DFT results

PBEsol gives Ba-substituted m-phase Hf$_{0.5}$Zr$_{0.5}$O$_{2}$ (P21/c) with a Ba cation fraction of 9.38% and a compensating O-vacancy fraction of 4.69% (stress-free, Zr$_{15}$Hf$_{14}$Ba$_{3}$O$_{61}$ SQS supercell, one configuration) (remark: not checked against measurements) a mean optical dielectric constant of 5.04. r2SCAN predicts that tetragonal (P42/nmc) HfO$_{2}$ co-doped with 6.25 at.% Y and 6.25 at.% Nb (cation basis) (in-plane lattice fixed to the polar phase's (001) plane at -2% biaxial strain, most stable orientation of this phase, one Hf$_{28}$Y$_{2}$Nb$_{2}$O$_{64}$ special quasirandom structure) (remark: not checked against measurements; the tetragonal cell is distorted, and is tetragonal only on average) has a mean optical dielectric constant of 4.71. r2SCAN gives tetragonal (P42/nmc) HfO$_{2}$:Dy with Dy at a cation-site fraction of 18.8% and compensating V_O at an O-site fraction of 4.69% (stress-free, Hf$_{26}$Dy$_{6}$O$_{61}$ SQS supercell, one configuration) (remark: not checked against measurements; the tetragonal cell is distorted, and is tetragonal only on average; nearer to cubic than to tetragonal) a mean optical dielectric constant of 4.59. r2SCAN gives tetragonal (P42/nmc) HfO$_{2}$:Ba with Ba at a cation-site fraction of 3.12% and compensating V_O at an O-site fraction of 1.56% (in-plane lattice fixed to the polar phase's (111) plane at -2% biaxial strain, most stable orientation of this phase, one Hf$_{31}$BaO$_{63}$ special quasirandom structure) (remark: not checked against measurements; the tetragonal cell is distorted, and is tetragonal only on average) a mean optical dielectric constant of 4.69. PBEsol gives tetragonal (P42/nmc) Hf$_{0.5}$Zr$_{0.5}$O$_{2}$:Be with Be at a cation-site fraction of 3.12% and compensating V_O at an O-site fraction of 1.56% (in-plane lattice fixed to the polar phase's (111) plane at 0% biaxial strain, most stable orientation of this phase, one Zr$_{16}$Hf$_{15}$BeO$_{63}$ special quasirandom structure) (remark: not checked against measurements; the tetragonal cell is distorted, and is tetragonal only on average) a mean optical dielectric constant of 5.26. r2SCAN+rVV10 predicts that monoclinic P21/c ZrO$_{2}$ doped with 18.8% Ge on the cation sites (stress-free, Zr$_{26}$Ge$_{6}$O$_{64}$ SQS supercell, one configuration) (remark: not checked against measurements; the monoclinic phase is strongly distorted) has a mean optical dielectric constant of 4.76. HSE06 gives monoclinic (P21/c) Hf0.5Zr0.5O2 with C on 6.25% of the cation sites (stress-free, one quasi-random Hf15Zr15C2O64 cell) (remark: not checked against measurements) a mean optical dielectric constant of 4.24. r2SCAN gives tetragonal (P42/nmc) Hf0.5Zr0.5O2 (clamped to the polar phase's (111) plane at -1% biaxial strain, in its own lowest orientation, one quasi-random Hf16Zr16O64 cell) (remark: not checked against measurements) a mean optical dielectric constant of 4.90. r2SCAN gives tetragonal (P42/nmc) ZrO$_{2}$:Mg with Mg at a cation-site fraction of 6.25% and compensating V_O at an O-site fraction of 3.12% (in-plane lattice fixed to the polar phase's (111) plane at -2% biaxial strain, most stable orientation of this phase, one Zr$_{30}$Mg$_{2}$O$_{62}$ special quasirandom structure) (remark: not checked against measurements) a mean optical dielectric constant of 4.90. PBEsol gives monoclinic (P21/c) HfO2 with Mo on 12.5% of the cation sites and compensating vacancies on 6.25% of the cation sites (stress-free, one quasi-random Hf26Mo4O64 cell) (remark: not checked against measurements) a mean optical dielectric constant of 5.30. r2SCAN+rVV10 gives polar orthorhombic (Pca21) HfO2 with Al on 6.25% of the cation sites, Sc on 6.25% of the cation sites and compensating vacancies on 3.12% of the O sites (stress-free, one quasi-random Hf28Al2Sc2O62 cell) (remark: not checked against measurements) a mean optical dielectric constant of 4.59. HSE06 gives ZrO$_{2}$:La,Ce (P21/c monoclinic), La on 6.25% and Ce on 3.12% of cation sites, compensating vacancies on 1.56% of O sites (stress-free, Zr$_{29}$La$_{2}$CeO$_{63}$ SQS supercell, one configuration) (remark: not checked against measurements) a mean optical dielectric constant of 4.51. PBEsol gives polar orthorhombic (Pca21) Hf0.5Zr0.5O2 with Gd on 3.12% of the cation sites, Ga on 3.12% of the cation sites and compensating vacancies on 1.56% of the O sites (stress-free, one quasi-random Hf15Zr15GdGaO63 cell) (remark: not checked against measurements) a mean optical dielectric constant of 5.26. r2SCAN+rVV10 gives HfO$_{2}$, tetragonal, S.G. P42/nmc (in-plane lattice fixed to the polar phase's (011) plane at +2% biaxial strain, most stable orientation of this phase) (remark: not checked against measurements; the tetragonal cell is distorted, and is tetragonal only on average) a mean optical dielectric constant of 4.68. r2SCAN+rVV10 gives polar orthorhombic (Pca21) ZrO$_{2}$ with Ti on 18.8% of the cation sites (stress-free, Zr$_{26}$Ti$_{6}$O$_{64}$ SQS supercell, one configuration) (remark: not checked against measurements) a mean optical dielectric constant of 5.35. r2SCAN+rVV10 gives ZrO$_{2}$:(Gd,Nb) in the polar Pca2₁ phase, on 6.25% and 6.25% of cation sites respectively (stress-free, Zr$_{28}$Gd$_{2}$Nb$_{2}$O$_{64}$ SQS supercell, one configuration) (remark: not checked against measurements) a mean optical dielectric constant of 5.11.